Simulation summary

## CrTlCl3 (space group Pnma)
HSE results
largest sphere-integrated Cr moment magnitude: 3.43 Bohr magnetons

## Mn15O20Br6 (space group Fm-3m)
HSE results
largest sphere-integrated Mn moment magnitude: 4.37 Bohr magnetons
largest sphere-integrated Br moment magnitude: 0.17 Bohr magnetons

## MnV4O12 (space group P1)
HSE results
largest sphere-integrated Mn moment magnitude: 2.54 Bohr magnetons

## NiGeTeO6 (space group P-31c)
HSE results
largest sphere-integrated Ni moment magnitude: 1.77 Bohr magnetons

## Ce2ON (space group R-3m)
HSE results
largest sphere-integrated Ce moment magnitude: 0.92 Bohr magnetons

## UBe2RbCl8 (space group R-3)
HSE results
largest sphere-integrated U moment magnitude: 2.74 Bohr magnetons

## NiIrF6 (space group R-3)
HSE results
largest sphere-integrated Ni moment magnitude: 1.77 Bohr magnetons
largest sphere-integrated Ir moment magnitude: 0.56 Bohr magnetons

## TiMnSr2O6 (space group Fm-3m)
HSE results
largest sphere-integrated Mn moment magnitude: 2.56 Bohr magnetons

## C6H10CoN2O8 (space group C2/c)
HSE results
largest sphere-integrated Co moment magnitude: 2.63 Bohr magnetons

## ZnV3P4O14 (space group P21/c)
HSE results
largest sphere-integrated V moment magnitude: 2.23 Bohr magnetons

## CaCoZnP (space group P4/nmm)
HSE results
largest sphere-integrated Co moment magnitude: 0.77 Bohr magnetons

## HfCu2KBr8 (space group P-1)
HSE results
largest sphere-integrated Cu moment magnitude: 0.31 Bohr magnetons